{"compound": "fully NH-covered TiN(111), with NH on the N sites that continue the bulk lattice", "system": "surface Ti atom (bonded to 3 N, and to O and C of the adsorbate; 0.8 Å above the adsorbate-free surface's top heavy atom) beside intact adsorbed hexafluoroacetylacetone (enol), coverage 1.08 per nm²", "method": "RPBE ΔSCF on r2SCAN+rVV10 geometries", "remark": "its lab check passed, but had no case like this; an idealized termination; a bond of the surface opens", "Ti 2p3/2 core-level shift with respect to the substrate line [eV]": 0.48}
{"compound": "pristine Re(0001) surface", "system": "reaction H2O → OH* + H* (dissociative adsorption), 1.05 nm² cell", "method": "rev-vdW-DF2//r2SCAN+rVV10", "remark": "not checked against measurements", "adsorption energy before reaction, E(adsorbed) − E(separated) [eV]": -0.58, "energy of the product relative to the separated reactants [eV]": -1.43}
{"compound": "1L AgGaP2S6 (CuInP2S6 prototype)", "system": "in a form with no polar shift, on its own relaxed lattice", "method": "r2SCAN meta-GGA", "remark": "not checked against measurements; it has no polar well", "energy relative to the polar phase [meV per 10-atom cell]": -0.02}
{"compound": "F-covered monoclinic ZrO2(-111), 18.0 F atoms/nm²", "system": "ligand transfer F* + TiCl4 → Cl* + TiFCl3, which hands Cl to a top Zr atom (originally bonded to 5 F and 3 O; already with 2 Cl in place of as many F), 1.33 nm² cell", "method": "r2SCAN+rVV10", "remark": "other bonds change too; the saddle covers only part of the step; the starting surface has a lower form; the surface is metastable, as it has a lower form", "Cl-Zr separation at the saddle point (bond formed in the reaction) [Å]": 4.35, "Ti-F separation at the saddle point (bond formed in the reaction) [Å]": 2.41, "titanium-chlorine distance in the transition-state geometry, for the bond that breaks [Å]": 2.54, "F-Zr interatomic distance at the saddle point, shorter of two bonds the reaction breaks [Å]": 2.20, "F-Zr distance at the transition state, a bond that the reaction breaks, longer of two [Å]": 2.27, "lower limit of the imaginary vibrational frequency at the transition state [1/cm]": 71}
{"compound": "gas-phase ion-pair formation e⁻ + SbMe2(NEtMe) → SbMe2⁻ + NEtMe⁺ (rearranged) + e⁻", "method": "ωB97M-V//ωB97X-D3(BJ)", "remark": "not checked against measurements", "thermochemical threshold at 0 K [eV]": 6.54}
{"compound": "zinc-blende InP", "space_group": "F-43m", "system": "Si on In's site next to interstitial H, charge 0, C3v symmetry, local vibrational mode: the 5th highest of 7, mostly of atoms other than the defect's H and Si, 2-fold degenerate, in a phonon gap", "method": "r2SCAN meta-GGA", "remark": "its lab check passed, but had no case like this", "harmonic wavenumber [1/cm]": 286}
{"compound": "LaCl3(s)", "space_group": "P63/m", "system": "etch reaction LaCl3(s) + 3 HNMe2(g) → La(NMe2)3(g) + 3 HCl(g)", "method": "HSE06-D3(BJ)//r2SCAN+rVV10", "remark": "only r2SCAN+rVV10 has a lab check's verdict", "ΔE_rxn per atom removed (overall reaction) [eV]": 8.05}
{"compound": "wurtzite GaN", "space_group": "P63mc", "system": "O_N-v_N pair, charge +1, spin 1/2, about Cs symmetry, nucleus: O with 4 Ga at 1.97 to 2.10 Å, part of the defect, 2.1 Å from the atom with the most spin", "method": "r2SCAN on HSE06 geometries", "C_Q(¹⁷O) [MHz]": 1.19, "spin density integrated over the atom's Voronoi cell [electrons]": 0.071}
{"compound": "TiN/o-Hf0.5Zr0.5O2/TiN stack in short circuit ((001)-oriented Pca2_1 film, Ti-terminated (111) electrodes)", "system": "8 cation planes thick, ordered alloy, rock-salt TiN strained to fit the film, single domain, polarization counted from cubic fluorite, with Ga in place of all the outermost cations and 1/2 O removed for each outermost cation at its top interface, polarized away from the top interface", "method": "r2SCAN+rVV10", "remark": "not checked against measurements; an interface reacted; the film became distorted at an interface; the reference film became distorted at an interface", "top-interface CBO shift from the stoichiometric-interface value [eV]": 1.22}
{"compound": "CH3C(O)2CHC(CH3)O on Rh(100)", "method": "RPBE//rev-vdW-DF2", "remark": "the same calculation in rev-vdW-DF2 missed its lab check", "energy of formation from CH4(g), H2O(g) and H2(g) [eV]": 7.52}
{"compound": "Ir atom dissolved interstitially in amorphous Al2SiO5", "system": "charge +1, Fermi level at mid-gap, mean over cells' lowest sites", "method": "r2SCAN meta-GGA", "remark": "not checked against measurements; a learned potential made the glass", "solution energy referenced to bulk Ir [eV]": 4.11, "solution energy (atomic Ir reference) [eV]": -2.99}
{"compound": "the reaction SiH4* → SiH3* + H* on Ni/Si-terminated NiSi(111) precovered with 1.9 (Cp) per nm²", "system": "1.54 nm² cell", "method": "harmonic transition-state theory on optB88-vdW//rev-vdW-DF2", "remark": "the same calculation in rev-vdW-DF2 missed its lab check on clean surfaces' barriers; the surface itself rearranges; any barrier to entering the layer is left out", "log10 of the reactive uptake coefficient at 300 °C, excluding site blocking by the layer": -1.3}
{"compound": "β-Ga2O3", "space_group": "C2/m", "system": "Fe_Ga-H_i pair, charge 0, spin 2, on the Ga site with 6 O at a mean 2.00 Å, about C1 symmetry, nucleus: H with 1 O at 0.99 Å, part of the defect, 3.01 Å from the atom with the most spin", "method": "PBEsol on HSE06 geometries", "isotropic hyperfine constant a of the ¹H nucleus [MHz]": 1.67, "¹H anisotropic hyperfine constant b (A∥ = a + 2b) [MHz]": 2.91, "spin density integrated over the atom's Voronoi cell [electrons]": 0.005}
{"compound": "elementary step Pt(CH3)2(CO)2* → Pt(CH2)(CH3)(CO)2* + H* on the Pt-precovered (17.7 per nm²) Si-terminated PtSi(011) surface, axes b < a < c", "system": "1.58 nm² cell", "method": "optB88-vdW//rev-vdW-DF2", "remark": "the same calculation in rev-vdW-DF2 missed its lab check on clean surfaces' barriers; the surface itself rearranges; only an estimate, as no saddle converged", "transition-state energy referenced to the vapour-phase reactant [eV]": -1.80}
{"compound": "bixbyite La2O3", "system": "Si_O", "method": "r2SCAN meta-GGA", "remark": "this charge state isn't settled", "Si local moment for q = +5 (PAW sphere) [Bohr magnetons]": 0.00, "Si local moment for q = +3 (PAW sphere) [Bohr magnetons]": 0.01}
{"compound": "a-InGaZnO (In:Ga:Zn = 2:1:3)", "system": "O atom (neighbours Ga at 1.84 Å (which has 4 O), In at 2.13 Å (5 O), In at 2.15 Å (5 O); 2.36 Å from the defect) at an O vacancy (charge 0; the missing O was bonded to 1 In, 1 Ga and 2 Zn; nearest metals Zn at 1.6 Å, Zn at 1.6 Å, In at 2.0 Å, Ga at 2.3 Å and Zn at 3.3 Å), 1 eV broadening, energy scale calibrated to ZnO's measured peak", "method": "r2SCAN with half a core hole", "remark": "such values missed their lab check; a learned potential made the glass", "leading-edge position of the O K-edge XAS at σ_abs = 0.25 Mb [eV]": 531.71, "center of gravity of the O K-edge absorption from 528 to 548 eV [eV]": 538.56, "O K-edge XAS peak position (1st of 4 peaks) [eV]": 532.9, "energy position of oxygen K-edge XANES peak 2 of 4 [eV]": 534.8, "O K-edge absorption peak energy (3rd of 4 peaks) [eV]": 537.2, "O K-edge XANES peak energy (peak 4 of 4) [eV]": 538.8}
{"compound": "reconstruction of clean monoclinic HfO2(001) in which 2 F were then put in place of O at 11.4 per nm²", "system": "recoil ejection of HfF from the surface, kick along the outward normal to the group HfF as a whole with ligands that it shared with its neighbours, which has 2 Hf-O, 4 Hf-F and 1 F-Hf bonds to the surface and whose Hf lies 1.22 Å below the highest atom, 1.06 nm² cell at 0 K", "method": "r2SCAN meta-GGA", "remark": "on a coarse k-mesh that may miss the band edges", "theoretical pre-kick E_gap of the slab [eV]": 4.33}
{"compound": "one additional O atom incorporated in an amorphous Hf41Si11N48 matrix", "system": "mean over cells, without zero-point energy", "method": "PBEsol on rescaled r2SCAN geometries", "remark": "not checked against measurements; an unconverged hop may be higher; the glass itself settled at a saddle, which makes this unsure; a most stable site has a host atom moved to another place, and a lower one may have been missed; for H in metallic glasses such barriers are mostly above the measured ones; a learned potential made the glass", "activation barrier for diffusion [eV]": 2.54}
{"compound": "single lead atom on the (10-10) face of ruthenium", "method": "r2SCAN+rVV10", "remark": "this method missed its lab check on metal adatoms; the slab's magnetism may be an artefact", "energy of adsorption from the free atom (negative for stable adsorption) [eV]": -4.923}
{"compound": "gas-phase ion-pair formation e⁻ + SiF3(hmds) → SiF2(hmds)⁺ (rearranged) + F⁻ + e⁻", "system": "hmds: bis(trimethylsilyl)amido", "method": "PBE0-D3(BJ)//ωB97X-D3(BJ)", "remark": "not checked against measurements", "thermochemical threshold at 0 K [eV]": 8.98}
{"compound": "(101)-oriented alpha-cristobalite SiO2 with 4.9 Q3 Si-OH surface sites per nm²", "system": "band of the bend of OH bonded to Si (mixed with the Si-O stretch of OH bonded to Si; motion of the slab's own bonds; the lower in wavenumber of 2 such; one mode per cell) at the reacting site before the step O-SiMe3* + AlMe3 → O-AlMe2* + SiMe4 (earlier: SiMe3(NMe2) binds at O-H and loses NMe2 as HNMe2), 1.6 nm² cell", "method": "r2SCAN+rVV10", "assigned motion's contribution to the vibrational band [%]": 39}
{"compound": "glassy In2O3", "system": "In atom (bonded to 6 O; 3.73 Å from the defect) at an O vacancy (charge +2; the missing O was bonded to 3 In; nearest metals In at 2.0 Å, In at 2.1 Å, In at 2.2 Å, In at 3.4 Å and In at 3.6 Å)", "method": "r2SCAN meta-GGA", "remark": "not checked against measurements; a learned potential made the glass; without the cell's charged background, about 0.2 eV higher per unit of positive charge; with the core hole its sign may differ", "ΔE_B(In 1s, initial state) with respect to the pristine-film In average [eV]": 0.13, "In 1s binding energy shift in the initial-state approximation, relative to the same atom without the defect [eV]": 0.04}
{"compound": "vapor-phase ligand metathesis of HfCl4 with SiF4 giving HfCl3F and SiClF3", "method": "r2SCAN-D4//ωB97X-D3(BJ)", "remark": "not checked against measurements", "ΔH_r(T = 298 K) [kJ/mol]": 30.9}
{"compound": "SiFI3* → SiFI2* + I* on the Mo/Si-terminated (110) surface of tetragonal MoSi2", "method": "harmonic transition-state theory on r2SCAN+rVV10//rev-vdW-DF2", "remark": "the same calculation in rev-vdW-DF2 missed its lab check on barriers; it probably has a faster way to split", "log10 of the rate constant of the forward reaction in s⁻¹ at 200 °C": 9.3, "log10 of the rate constant of the forward reaction in s⁻¹ at 300 °C": 9.9, "log10 of the rate constant of the forward reaction in s⁻¹ at 400 °C": 10.3, "log10 of the reverse rate coefficient in s⁻¹ per surface site at 300 °C, for unit coverages of the reacting species": 3.3, "log10 of the reaction probability per gas-surface collision at 300 °C": 0.0}
{"compound": "gallium zinc oxide (amorphous, 5 Ga per 1 Zn)", "system": "Zn atom (bonded to 5 O; 3.17 Å from the defect) at an O vacancy holding one H (charge -1; as H on metal; the missing O was bonded to 3 Ga; nearest metals Ga at 1.6 Å, Ga at 2.1 Å, Ga at 2.2 Å, Zn at 3.2 Å and Ga at 3.6 Å)", "method": "HSE06 on r2SCAN geometries", "remark": "such values missed their lab check; a learned potential made the glass; metals trap two of the electrons", "⁶⁷Zn NQCC (C_Q) [MHz]": 27.1}
{"compound": "the product complex of the gas-phase ligand exchange SnCl2 + AlI3 → SnClI + AlClI2", "system": "singlet", "method": "ωB97M-V//ωB97X-D3(BJ)", "remark": "not checked against measurements", "H − H(separated reactants) at 298 K [kJ/mol]": -148.5}
{"compound": "HfZrO4", "space_group": "Pc", "system": "C on O's site next to C on O's site, polar orthorhombic phase, Hf and Zr in alternate (001) planes, charge +1, spin 1/2, on the O site with 2 Hf and 2 Zr at a mean 2.19 Å and the O site with 2 Hf and 2 Zr at a mean 2.19 Å, about C1 symmetry, nucleus: Zr with 5 O at 2.04 to 2.25 Å and 2 C at 2.24 to 2.27 Å, 2.24 Å from the atom with the most spin", "method": "r2SCAN on HSE06 geometries", "remark": "this charge is never the stable one", "spin density integrated over the atom's Voronoi cell [electrons]": 0.144}
{"compound": "HfO2-covered Si(001)", "system": "O atom (bonded to 1 Si at 1.64 Å and 1 Sb at 2.02 Å with an angle of 144°; bonded to the added Sb; 0.3 Å into the amorphous HfO2 from the interface) at a Si dangling bond (backed by two Si and one O) with Sb in place of the Si (charge 0; 0.1 Å into the Si from the interface) in a stack", "method": "r2SCAN ΔSCF on HSE06 geometries", "remark": "atoms' shifts narrowly missed their lab check; one small model of the interface", "O 1s BE shift vs. the same atom without the defect [eV]": -0.80}
{"compound": "amorphous In-Ga-Zn oxide (In:Ga:Zn = 2:1:1)", "system": "In atom (bonded to 7 O; 2.88 Å from the defect) at interstitial H (charge +1; as a hydroxyl; nearest metals Zn at 2.5 Å, In at 2.5 Å, Ga at 2.7 Å, In at 2.7 Å and In at 2.9 Å)", "method": "r2SCAN meta-GGA", "remark": "such values missed their lab check, which had only other elements; a learned potential made the glass; includes a lasting rearrangement of the glass", "¹¹⁵In NMR quadrupolar coupling parameter C_Q [MHz]": -167, "η (EFG)": 0.22}
{"compound": "interstitial O near the interface of amorphous Al2O3 on bixbyite In2O3(001)", "system": "2.7 Å into the amorphous Al2O3 from interface 2, bonded to 1 Al + 1 In + 1 O at charge +2, bonded to 3 Al at charge -2", "method": "r2SCAN meta-GGA", "remark": "one site in one model; the defect moves or rebonds away from this site; not converged with the cell's size; its depth differs with its charge; the same calculation in HSE06 missed its lab check", "effective correlation energy U_eff at charge state -1 [eV]": 0.13}
{"compound": "B at the Cu/TaN coincidence phase boundary, (111) plane of Cu against the N-terminated (0001) plane of WC-type TaN", "system": "substituting on the most open Cu site, one solute atom per 0.66 nm², matched at 4:3 surface cells, rotated by 30°, TaN strained by -0.6% and -0.6%", "method": "r2SCAN meta-GGA", "remark": "not checked against measurements; an idealized interface, with no sites tried inside the TaN", "E_seg relative to an interstitial site in bulk Cu (negative if bound) [eV]": 0.21}
{"compound": "elementary step CH3CH2I* → CH3CHI* + H* on O-covered Mo(110) with 10.7 preadsorbed O atoms per nm²", "system": "1.12 nm² cell", "method": "RPBE//rev-vdW-DF2", "remark": "not checked against measurements; the layer rearranges into a higher form than its reference, and a lower one may exist; an adsorbed state may be short-lived; the layer rearranges into a lower form than its reference; the layer has a lower arrangement that the search missed", "reaction energy relative to isolated adsorbed species, without coadsorbate interactions [eV]": 0.92}